Simulation summary

With revPBE+D3(BJ), we obtain for trigonal Al6AsNSb4 [P3m1] (remark: doubtful: it includes the strain energy of another functional's geometry) a formation energy referenced to the P3m1 phases of Al3AsSb2 and Al3NSb2 of 27.48 meV/atom.